First-principles data

compound  system  method  result
corundum (Al2O3)  hydrogen-zirconium pair (H(i)–Zr(Al)), net charge -2, spin quantum number 1, approx. C3 local symmetry  HSE  total spin population on the Al atoms 0.12 electrons; total spin population on the H atoms 0.13 electrons; total spin population on the O atoms 0.54 electrons; total spin population on the Zr atoms 1.21 electrons
2H-AlN  carbon-boron pair (CN–BAl), spin-1/2 center with charge 0 and roughly C1 symmetry  r2SCAN on HSE06 geometries  total spin population on the Al atoms 0.14 electrons; total spin population on the B atoms -0.01 electrons; total spin population on the C atoms 0.61 electrons; total spin population on the N atoms 0.26 electrons